Computed values

1. F-43m CuBr(110) on P63/mmc MoS2(0001): r2SCAN+rVV10 with HSE06 band edges valence offset (film less substrate) 0.205 eV, conduction offset (film less substrate) 0.946 eV
2. matlockite-type PbBrF (001) covered by orthorhombic YF3 (010): r2SCAN+rVV10 with HSE06 band edges valence offset (film less substrate) -3.39 eV, conduction offset (film less substrate) 3.67 eV